Simulation summary

LDA gives a monolayer of NbOBr2 isostructural with NbOI2 (ε_xx = ε_yy = -4%, geometry optimized from a polar structure) (remark: not checked against measurements; it has no polar well) a lattice constant along the metal-oxygen chain axis of 3.661 Å, a lattice constant along the halogen-bridged axis of 6.627 Å, a vertical centre-to-centre distance between the highest and lowest atoms of 4.19 angstrom, a metal dimerization (long minus short metal-metal distance across the halogen bridges) of 0.808 Å, a 2D stress along the metal-oxygen chain axis (positive if tensile) of -7.89 N/m and a 2D stress along the halogen-bridged axis (positive if tensile) of -2.84 N/m. LDA predicts that a monolayer of NbOCl2 isostructural with NbOI2 (at +2% strain along the halogen-bridged axis with the other axis held, relaxed from a polar start) (remark: not checked against measurements) has a lattice constant along the metal-oxygen chain axis of 3.821 Å, a lattice constant along the halogen-bridged axis of 6.722 Å, a vertical centre-to-centre distance between the highest and lowest atoms of 3.83 angstrom, a metal dimerization (long minus short metal-metal distance across the halogen bridges) of 0.836 Å, an in-plane P_2D of 75 pC/m and a cation effective charge over the full polar displacement of 10.7 e.